Simulation summary

Calculations on Cr3MnPt12 in P4/mmm with DFT (r2SCAN) yield a formation energy of -0.38 eV per atom. Calculations on Rh8Pt in I4/mmm with DFT (r2SCAN) yield a formation energy of -0.01 eV per atom. With DFT (r2SCAN), we obtain for Mg2Cu3Si in R-3m a formation energy of -0.22 eV per atom. With DFT (r2SCAN), we obtain for TiRhZn in P4mm a formation energy of -0.58 eV per atom. With DFT (r2SCAN), we obtain for Mg3AgAl3Ge2 in P-62m a formation energy of -0.15 eV per atom. With DFT (r2SCAN), we obtain for Ca6Si6O17(OH)2 in P-1 a formation energy of -3.07 eV per atom. Measurements on Ca6Si6O17(OH)2 (phase not stated) find a formation enthalpy of -10025 kJ/mol (298 K). Calculations on La4AgIn12 in Im-3m with DFT (r2SCAN) yield a formation energy of -0.56 eV per atom. Calculations on Be4B6O12S in I-43m with DFT (r2SCAN) yield a formation energy of -2.62 eV per atom. With DFT (r2SCAN), we obtain for Tl3HoAs2O6 in P-3m1 a formation energy of -1.71 eV per atom. Calculations on TlPuI4 in C2/m with r²SCAN+rVV10 yield a formation energy of -1.16 eV per atom. Calculations on CaFe5(O2)(PO4)5 in P-1 with r²SCAN+U yield a formation energy of -2.21 eV per atom. Calculations on Li4ZnSe3 in Cc with DFT (r2SCAN) yield a formation energy of -1.23 eV per atom. Calculations on NaCrPuO6 in P21/c with DFT (r2SCAN) yield a formation energy of -2.38 eV per atom. Calculations on Pd in R-3m with DFT (r2SCAN) yield a formation energy of 0.02 eV per atom. Calculations on Sr2RhIr3Si4 in P-4m2 with DFT (r2SCAN) yield a formation energy of -0.90 eV per atom. Calculations on Ru2RhAl3 in Cmmm with DFT (r2SCAN) yield a formation energy of -0.89 eV per atom.